La3YRh8 (space group No. 160) / DFT-r2SCAN / R at λ = 450 nm: 54 % / R at λ = 550 nm: 59 % / R at λ = 633 nm: 67 % / R at λ = 650 nm: 67 %
YZrAs2 (space group No. 123) / DFT-r2SCAN / CIE L*: 65 / a* (CIELAB colour): 0.00 / CIE 1976 b* coordinate: -3 / CIELAB chroma C*: 3
CaBi2F8 (space group No. 12) / r2SCAN shifted to the HSE06 gap + spin-orbit coupling / refractive index (589 nm, nearly ⊥ ab plane): 1.78 / n(589 nm) at 9° from the a axis: 1.81 / n_b(589 nm): 1.83
MgSnSb (space group No. 8) / r2SCAN+rVV10 / per-atom electron population of the occupied Sn(5s) states: 1.4 / barycentre of the filled part of the Sn 5s band referenced to the Fermi energy: -7.80 eV / per-atom electron population of the occupied Sn(5p) states: 2.5 / per-atom electron population of the occupied Sb(5s) states: 1.7 / barycentre of the filled part of the Sb 5s band referenced to the Fermi energy: -9.27 eV / per-atom electron population of the occupied Sb(5p) states: 4.4
La5Pd2Ge (space group No. 140) / DFT-r2SCAN / shortest Pd–Pd distance: 3.01 angstrom / shortest La–Pd distance: 3.10 angstrom / shortest La–Ge distance: 3.37 angstrom
BaMgCuGa (space group R3m) / DFT-r2SCAN / per-atom electron population of the occupied Ba(5p) states: 6.0 / barycentre of the filled part of the Ba 5p band referenced to the Fermi energy: -14.25 eV / per-atom electron population of the occupied Cu(3d) states: 9.8 / barycentre of the filled part of the Cu 3d band referenced to the Fermi energy: -3.12 eV / per-atom electron population of the occupied Ga(4s) states: 1.6 / barycentre of the filled part of the Ga 4s band referenced to the Fermi energy: -6.21 eV
Mn3Ni4Ga (space group No. 139) / r2SCAN + spin-orbit coupling / local orbital moment on Ni for spin quantisation along the c axis: 0.042 μ_B / orbital moment of Ni for a-axis magnetisation: 0.034 μ_B
SrTi2O5 (space group No. 5) / GW (G₀W₀@r2SCAN) / calculated VBM–CBM gap: 3.97 eV